Simulation summary

r2SCAN predicts that a neutral magnesium vacancy (V_Mg) in CoMgO₂ (Pc, monoclinic) (32-atom supercell) (remark: doubtful: the moment doesn't fit the electron count, so bands are partly filled on this k-mesh) has a net spin moment of the cell of 0.703 μB and a largest spin moment on one atom of 2.544 μB.